formula & symmetry & functional & result \\
\hline
CuGe$_2$As$_3$ & Cc & vdW-DF-cx & calculated bandgap energy 0.00 eV \\
In2Te2S & Imm2 & HSE06, with r2SCAN's spin-orbit correction & calculated bandgap of the photodiode absorber 1.64 eV \\